Simulation summary

harmonic transition-state theory on RPBE//rev-vdW-DF2 gives the surface step Co(C2H5)Cl* + H* → CoCl* + C2H6* on the (0001) face of cobalt (remark: the saddle is only one stage's, and another may be higher; DFT didn't follow the whole path) a log10 of the forward rate constant in s⁻¹ (200 °C, per site at unit coverages) of 8.2, a log10 of the forward rate constant in s⁻¹ (300 °C, per site at unit coverages) of 9.2, a log10 of the forward rate constant in s⁻¹ (400 °C, per site at unit coverages) of 9.9 and a log10 of the backward rate constant in s⁻¹ (300 °C, per site at unit coverages) of 3.5.

harmonic transition-state theory on rev-vdW-DF2 gives the dissociation of adsorbed CH3CCH2 into adsorbed CH3CCH and H on Mo(110) (remark: this method missed its lab check on barriers; no saddle, as the path falls straight to the products) a log10 of the backward rate constant in s⁻¹ (300 °C, per site at unit coverages) of 2.2.

PBEsol on r2SCAN+rVV10 geometries gives Hf_Al at the 180° (21-30) domain wall in wurtzite AlN (kinked IDB*, kink spacing 2½ cells, migrating by kink motion, charge state +1, one defect per 82 Å² of wall) (remark: not checked against measurements; uncorrected for its images' field, which can attract the wall) a barrier for the wall to step through the defect (easier direction) of 0.687 eV, a barrier for the wall to step through the defect (harder direction) of 0.695 eV, a highest overall climb for the wall to pass the defect (easier direction) of 1.002 eV and a highest overall climb for the wall to pass the defect (harder direction) of 1.019 eV.

ωB97X-D3(BJ) gives gaseous AlBr⁻ (doublet, anion of: aluminium monobromide) a Hirshfeld charge on the Al atom of -0.54 e, a Hirshfeld charge on the Br atom of -0.47 e, a Hirshfeld spin population on the Al atom of 0.92 and a Hirshfeld spin population on the Br atom of 0.08.

DFT (r2SCAN) predicts that a Ga atom (bonded to 4 O; 3.94 Å from the defect) at an O vacancy holding one H (charge -1; as H on metal; the missing O was bonded to 3 In and 1 Ga; nearest metals In at 1.8 Å, In at 2.4 Å, Ga at 2.6 Å, In at 3.5 Å and In at 3.6 Å) in amorphous phase of In-Ga-Zn-O with 2:1:1 cation stoichiometry (remark: not checked against measurements; a learned potential made the glass; it may ionize in a larger cell; metals trap two of the electrons, and in HSE06 such forms are almost never as stable as charge +1; includes a lasting rearrangement of the glass; without the cell's charged background, about 0.2 eV higher per unit of positive charge; with the core hole its sign may differ) has an initial-state Ga 1s binding-energy shift (relative to its element's mean in the defect-free film) of -0.16 eV and an initial-state Ga 1s binding-energy shift (relative to the same atom without the defect) of -0.08 eV.

HISS gives STHs (O-O peroxide defect, q = +2) in a-In-Zn-O (In/Zn = 1/1) (on atoms within a few Å of an O site at the top of the valence band, originally bonded to Zn at 1.95 Å, Zn at 1.97 Å, Zn at 2.00 Å, In at 2.23 Å, Fermi level at the conduction band minimum, against the perfect film) (remark: a learned potential made the glass; not checked against measurements, and a related check on crystals missed; one site in one model) a formation energy (charge +2) of 3.90 eV.

r2SCAN+rVV10 predicts that a vacancy of O at the 180° domain wall on (010) in polar orthorhombic (Pca21) HfO2 (with the tetragonal pattern reversed and the polar layers in register, which is locally Pbca, charge +2, defect at (0.25, 0.75, 0.25) of the non-polar parent's cell, 3-fold O site, one defect per 53 Å² of wall, wall moving with oxygen crossing the cation plane) (remark: not checked against measurements; uncorrected for its images' field, which can attract the wall) has a barrier for the wall to step through the defect (easier direction) of 0.992 eV, a barrier for the wall to step through the defect (harder direction) of 1.078 eV, a highest overall climb for the wall to pass the defect (easier direction) of 1.132 eV and a highest overall climb for the wall to pass the defect (harder direction) of 1.132 eV.

optB88-vdW//rev-vdW-DF2 predicts that the reaction (CH3)3CN* → CH3C(CH2)(CH3)N* + H* on N-terminated ε-TaN(10-11) (remark: the same calculation in rev-vdW-DF2 missed its lab check) has an activation barrier from the adsorbed reactant of 1.19 eV.

ωB97M-V//ωB97X-D3(BJ) predicts that gaseous SiH(NHMe) (name: hydrido(methylamido)silicon) has a change in the cation's energy on relaxing from the neutral's geometry of -0.40 eV.

r2SCAN+rVV10 predicts that the reaction CH3* → CH3(g) (desorption of a radical) at a surface As atom on otherwise clean GaAs(001)-c(4×4)β (a neighbouring As bears nothing, the dimer is the middle one of its block, 1.28 nm² cell) has a length of the As-C bond before it breaks of 1.96 Å.

PBE0-D3(BJ)//ωB97X-D3(BJ) predicts that the gas-phase dissociative electron attachment e⁻ + MoCl5(NHtBu) → MoCl4(NHtBu)⁻ + Cl (remark: not checked against measurements; the neutral has a lower form) has a thermochemical threshold energy at 0 K of -2.37 eV.

hybrid DFT (HSE06) gives Ge on Zr's site in monoclinic ZrO2 (P21/c) (net spin 1 μB at charge -1 and 0 μB at charge -2) (remark: one charge is never the lowest (negative U); such values missed their lab check) a relaxation energy (charge -1, from the geometry of charge -2) of 1.16 eV, a Huang Rhys factor (charge -1, from the geometry of charge -2) of 21, an effective phonon energy (charge -1, along the -1/-2 configuration coordinate) of 49 meV, a relaxation energy (charge -2, from the geometry of charge -1) of 1.12 eV, a Huang Rhys factor (charge -2, from the geometry of charge -1) of 22 and an effective phonon energy (charge -2, along the -1/-2 configuration coordinate) of 45 meV.

r2SCAN-D4//ωB97X-D3(BJ) gives gaseous Co(NH2)2⁺ (quintet, cation of: diamidocobalt) (remark: the triplet is spin-contaminated, so the true gap may differ much) an electronic energy of the triplet relative to the quintet of 0.29 eV.

LAK + defect scattering theory gives the V_Al defect in Al3Lu (#221) (remark: not checked against measurements) a residual resistivity in the dilute limit of 10.8 μΩ cm per at.%.

DFT (r2SCAN) predicts that an In atom (bonded to 6 O; 2.87 Å from the defect) at interstitial H (charge +1; as a hydroxyl; nearest metals In at 2.5 Å, In at 2.7 Å, In at 2.8 Å, Zn at 2.8 Å and In at 2.9 Å) in amorphous phase of In-Ga-Zn-O with 2:1:2 cation stoichiometry (remark: such values missed their lab check, which had only other elements; a learned potential made the glass; includes a lasting rearrangement of the glass) has a quadrupole coupling C_Q of ¹¹⁵In of 175 MHz and a field-gradient asymmetry η of 0.55.

r2SCAN-D4//ωB97X-D3(BJ) gives the gas-phase dissociative electron attachment e⁻ + MoEtCl → MoEt⁻ + Cl (remark: not checked against measurements) a thermochemical threshold energy at 0 K of 4.07 eV.

ωB97M-V/SMD//B3LYP-D4 gives the second intermediate in the aqueous cleavage of the Si-O bond of SiF2-O in the ring SiF2O(SiH2O)3 (a cluster model of SiO2) by HF (3 further explicit waters, etchant at 1 mol/L, associative path; at this point: adduct) a Si-O Wiberg bond order (bond to the leaving group) of 0.58, an intrinsic atomic orbital charge on the central Si of 1.94 e and an intrinsic atomic orbital charge on the leaving O of -1.00 e.

hybrid DFT (HSE06) gives Na hopping between interstitial positions in cubic calcium fluoride (path: the lowest for long-range travel, charge +1) (remark: not checked against measurements) a migration barrier of 2.42 eV, a migration volume (positive if pressure raises the barrier) of 10.9 Å³, a slope of the migration barrier with tensile biaxial strain in the (001) plane (minimum over orientations) of -88 meV/%, a slope of the migration barrier with tensile biaxial strain in the (001) plane (maximum over orientations) of -82 meV/%, a slope of the migration barrier with tensile strain under uniaxial stress along [110] (minimum over orientations) of -60 meV/% and a slope of the migration barrier with tensile strain under uniaxial stress along [110] (maximum over orientations) of 18 meV/%.

r2SCAN ΔSCF predicts that Y on Ga's site in beta-Ga2O3 (C2/m) (charge 0, on the Ga site with 6 O at 1.94 to 2.07 Å, atom: O with 3 Ga at 1.86 to 1.98 Å, 3.1 Å from the defect) (remark: such values missed their lab check) has a core-level O 1s binding-energy shift (relative to the same site in the perfect crystal) of 0.21 eV, a core-level O 1s binding-energy shift (relative to the mean over O's sites in the perfect crystal) of 0.34 eV, an initial-state part of the O 1s shift (relative to the same site in the perfect crystal) of 0.32 eV and a final-state (screening) part of the O 1s shift (relative to the same site in the perfect crystal) of -0.11 eV.

LAK ΔSCF on r2SCAN geometries predicts that a Hf atom (bonded to 6 O at 2.04 to 2.25 Å; 3.1 Å into the amorphous HfO2 from the electrode's outer plane) in a stack of amorphous HfO2 between W(110) electrodes (remark: atoms' shifts narrowly missed their lab check; one small model of the interface; the stack has a lower, rebuilt form; the shift's zero is unsure by a few tenths of an eV; the frozen core made Hf's shifts 21% too large in test molecules) has a core-level Hf 4f binding-energy shift (relative to the mean line 3 to 5.5 Å from the metal in the amorphous HfO2) of -0.26 eV.

HSE06+D3(BJ) + transition-state theory with a kT/h prefactor predicts that a V_N center near the BN (hexagonal)/WSe2 (monolayer) interface (1.9 Å into the h-BN from interface 1, total charge +2, reaction: H in the N vacancy → the vacancy + H on a nearby anion) (remark: one path at one site in one model; not checked against measurements) has a log10 of the zero-point-corrected forward rate per second (at 125 °C) of -7.8, a log10 of the zero-point-corrected forward rate per second (at 400 °C) of 0.9, a log10 of the zero-point-corrected reverse rate per second (at 125 °C) of -4.1 and a log10 of the zero-point-corrected reverse rate per second (at 400 °C) of 3.1.

rev-vdW-DF2 predicts that Au_5/ZnO(10-10) (wurtzite, bare surface) (lowest-lying isomer found, unreacted with the support) (remark: the same calculation in r2SCAN+rVV10 missed its lab check; a larger cell may hold a lower, longer shape) has a binding energy per atom against isolated adatoms (positive if bound) of 0.94 eV, an energy to detach one atom as an isolated adatom of 0.75 eV, an energy per atom relative to the bulk metal of 0.95 eV, a binding energy per atom against free atoms (positive if bound) of 2.42 eV and an energy to split into adsorbed clusters of 3 and 2 atoms of 0.77 eV.

hybrid DFT (HSE06) gives interstitial C near the interface of SiO2 with the ±c faces of 4H-SiC (6.1 Å into the 4H-SiC from interface 2, the C face, (000-1), of 4H-SiC against SiO2, bonded to 1 C + 2 Si at charge +2, bonded to 4 Si at charge -2) (remark: one site in one model; the defect moves or rebonds away from this site; this method missed its lab check) an isotropic C-13 hyperfine coupling of the atom with the most spin (charge state -1) of 40.7 MHz.

r2SCAN+rVV10 predicts that one Ta atom on defect-free freestanding single-layer 1T-SnS2 (at its adsorption site) has a Bader charge of Ta of 1.63 e, a Hirshfeld moment of Ta of 0.28 μB, a net spin moment of 1 μB, a shortest Ta-S distance of 2.33 Å and a shortest Ta-Sn distance of 2.82 Å.

DFT (r2SCAN) predicts that an In atom (bonded to 6 O; 3.86 Å from the defect) at an O vacancy (charge +2; the missing O was bonded to 2 In, 1 Ga and 1 Zn; nearest metals Zn at 1.9 Å, Ga at 2.0 Å, In at 2.3 Å, In at 3.1 Å and In at 3.6 Å) in InGaZnO4 (amorphous, low density, 5.24 g/cm³) (remark: not checked against measurements; a learned potential made the glass; includes a lasting rearrangement of the glass; without the cell's charged background, about 0.2 eV higher per unit of positive charge; with the core hole its sign may differ) has an initial-state In 1s binding-energy shift (relative to its element's mean in the defect-free film) of 0.06 eV and an initial-state In 1s binding-energy shift (relative to the same atom without the defect) of 0.12 eV.

r2SCAN+rVV10 gives butanethiol adsorbed on fully H-covered 4H-SiC(0001) with one adatom on each top Si site (surface cell area 0.98 nm²) (remark: on the hexagonally stacked one of this polytype's two terraces) a shortest distance from the molecule's H to the surface's H of 2.28 Å and a net Bader charge of the adsorbed molecule of -0.01 e.

r2SCAN+rVV10 gives the reaction Se-Se + HF → Se-F + H-Se of one molecule with one Se-Se bond in GeSe2 (amorphous) (at one 2.41 Å bond picked for a low transition state and for a low product, with the attacked Se bonded to 1 Ge and 1 Se, and the leaving Se to 1 Ge and 1 Se at an angle of 86° to the bond) (remark: a learned potential made the glass) a computed gap of the cell at Γ (before the molecule comes) of 1.29 eV, a computed gap of the cell at Γ (with the molecule beside it, before it reacts) of 1.21 eV, a computed gap of the cell at Γ (at the transition state) of 1.34 eV and a computed gap of the cell at Γ (in the product) of 1.38 eV.

optB88-vdW//rev-vdW-DF2 predicts that the reaction Ru(dmbd)(CO)* → Ru(CO)* + dmbd* on Ru(10-15) (dmbd: 2,3-dimethylbutadiene) (remark: this method puts whole depositions too far uphill) has a reaction energy (each species adsorbed separately) of -0.30 eV.

HSE06 on r2SCAN geometries gives an O atom (bonded to 2 Ga and 2 Zn; 2.96 Å from the defect) at an O vacancy (charge +2; the missing O was bonded to 2 Ga and 2 Zn; nearest metals Ga at 2.1 Å, Zn at 2.4 Å, Zn at 2.8 Å, Ga at 3.0 Å and Zn at 3.4 Å) in amorphous ternary oxide containing gallium and zinc in a mole ratio of 1 to 2 (remark: such values missed their lab check; a learned potential made the glass; includes a lasting rearrangement of the glass) a quadrupole coupling C_Q of ¹⁷O of -3.26 MHz.

HSE06+D3(BJ) gives an O dangling bond (backed by two Hf) with Cl in place of the O near the interface of amorphous HfO2 on monolayer WSe2 (at a depth of 1.5 Å in amorphous HfO2 from interface 1) (remark: one site in one model; not checked against measurements) a passivation reaction energy (negative if exothermic) exchanging atoms with Cl2 molecules and O2 molecules (Fermi level at mid-gap of monolayer WSe2) of 1.12 eV.

r2SCAN-D4//ωB97X-D3(BJ) predicts that the gas-phase dissociative electron attachment e⁻ + Mo(iPrCp)2H2 → Mo(iPrCp)H2 + iPrCp⁻ (remark: not checked against measurements) has a thermochemical threshold energy at 0 K of 3.14 eV.

DFT (r2SCAN) gives a missing silicon atom near the interface of pseudomorphic Si0.75Ge0.25 on Si(001) (3.4 Å into Si from interface 1, 4-fold Si-coordinated site) (remark: one site in one model; a nearby site is lower; a lower state of another sort isn't counted; the same calculation in HSE06 missed its lab check) a transition level above valence band of Si0.75Ge0.25 (0/-1) of 0.27 eV.